Computed values

Task: estimate the DFT-PBEsol result for Y2SbSe in C2/m.
Answer: density of states within about 0.4 eV of the Fermi level 0.380 states/eV per atom and highest zone-centre vibration of the computed cell 195.4 cm⁻¹

Task: estimate the DFT-PBEsol result for Sc3Rh3Fe2CoCd3 in Imm2.
Answer: density of states within about 0.4 eV of the Fermi level 1.015 states/eV per atom, spin polarisation near the Fermi level -57.53 %, highest zone-centre vibration of the computed cell 234.2 cm⁻¹, largest spin moment on one atom 2.307 μB and energy of mixing from ScRhFeCd and ScRhCoCd in the F-43m structure -7.322 meV/atom